{"compound": "Hf₂ZrSiO₈", "space_group": "I-4m2", "method": "vdW-DF-cx", "average electron effective mass [m₀]": 0.58}
{"compound": "Y₂ScAlO₆", "space_group": "P-6m2", "system": "lattice parameters set to La₂ScAlO₆ values", "method": "AM05", "average electron effective mass [m₀]": 1.04}
{"compound": "MgB₂ZrO₆", "space_group": "R-3", "system": "under biaxial strain of -0.75% in the (0001) plane", "method": "PBE", "remark": "doubtful", "average electron effective mass [m₀]": 2.94}
{"compound": "Li₂TaNbO₆", "space_group": "R3", "system": "+0.75% [11-20]/[0001] shear strain", "method": "LDA", "average electron effective mass [m₀]": 1.21}